First-principles data

Crystal & System & Functional & Remark & Result \\
\hline
2×1-reconstructed (100) face of silicon with one hydrogen atom chemisorbed on every dimer atom & band of the Si-H stretch of SiH bonded to three Si (2 modes per cell) at the reacting site before the step Si-H* + HfI4 → Si-HfI3* + HI, in-plane cell area of 1.2 nm² & DFT (PBEsol) & - & harmonic wavenumber (intensity-weighted mean) 2095 cm-1 \\
alpha-quartz SiO$_2$ & C$_{\mathrm{Si}}$-C$_{\mathrm{O}}$ associate, charge +1, C1 symmetry, local vibrational mode: the highest of 3 & RPBE at r²SCAN's lattice & its lab check passed, but had no case like this & harmonic wavenumber 1447 cm-1 \\